{"formula": "InSbSe", "sg": "#6", "xc": "r2SCAN+rVV10", "exfoliation energy [meV/Å^2]": 15.9}
{"formula": "Cd₂Ge₂As₃P", "sg": "#5", "xc": "r²SCAN", "formation energy per atom [eV per atom]": -0.15}